First-principles data

* Ti2NbHfO8 (Cm, #8), +1.5% biaxial strain parallel to (001): PBE mean atomic volume 13.6 Å³ per atom
* BiNbBr (No. 156): LDA electronic DOS in a window of about ±0.2 eV centered on the Fermi energy 0.650 states/eV per atom, mean magnitude of the group velocity on the Fermi surface 3.845 10⁵ m/s
* HgPb$_{3}$S$_{4}$ (No. 166): LDA mean atomic volume 23.9 Å³ per atom
* NbTaHfC$_{3}$ (No. 156), -2% uniaxial deformation along [0001]: rev-vdW-DF2 mean atomic volume 11.3 Å³ per atom
* ThB$_{6}$ (thorium hexaboride) (No. 221), (001)-plane biaxial strain: -0.8%: PBEsol electronic DOS in a window of about ±0.2 eV centered on the Fermi energy 0.220 states/eV per atom, total energy per atom referenced to zero strain 2.232 meV per atom, half-trace of the in-plane stress tensor (compression negative) -4.699 GPa
* Cr$_{2}$Ti$_{4}$CN (No. 164): PBE magnetization M 0.50 μB/atom
* BiFeSrBaO$_{6}$ (No. 216): PBEsol (remark: not the ground state; doubtful) electronic DOS in a window of about ±0.2 eV centered on the Fermi energy 0.117 states/eV per atom, degree of spin polarisation around E$_{F}$ -79.96 %
* SiO2 (Imma), +1.6% biaxial strain in the (100) plane, other dimensions held: non-SCC DFTB (tight binding) total energy per atom referenced to zero strain 7.185 meV per atom, half-trace of the in-plane stress tensor (compression negative) 3.967 GPa